Formula  Space group  System  Functional  Remark  Result
Mg3Zn5S5Se3  P3m1, trigonal  neutral vacancy on the zinc sublattice (site 2 of 5), 48-atom cell  HSE06  -  calculated widest DOS gap near the Fermi level E_F 2.541 eV; calculated HOMO-LUMO energy gap ΔE_HL 0.000 eV
Cs2CeI6  P-3m1, trigonal  -  r2SCAN  -  enthalpy of formation -1.75 eV atom⁻¹
CaSnZnCdO4  Pm, monoclinic  -  SOGGA  -  enthalpy of formation -1.60 eV atom⁻¹
Sc3RuRh2Ga3  P-62m  -  HSE06  -  DOS within ~0.2 eV of E_F 0.569 states/eV per atom
CsNaTe  P4/nmm  (100) surface, 7.9 Å film  HSE06  -  calculated E_g 2.27 eV
BaAl2S4 (barium thioaluminate)  I422, tetragonal  -  PBEsol  -  elastic stiffness constant C33 107.3 GPa; elastic stiffness constant C44 21.26 GPa; Poisson's ratio from the Hill-averaged bulk and shear moduli 0.257; polycrystalline longitudinal elastic wave velocity v_l 4.586 km s⁻¹; speed of sound (shear waves, polycrystal) 2.623 km s⁻¹; Θ_D (elastic) 297.9 K
In3Al3P5As  P1, triclinic  -  AM05  -  calculated widest DOS gap near the Fermi level E_F 1.502 eV; calculated HOMO-LUMO energy gap ΔE_HL 1.502 eV
YRh2Sn (100) surface  I4/mmm, tetragonal  6.7 Å film  TM  doubtful: it includes the strain energy of another functional's geometry  surface energy σ 1.59 J m⁻²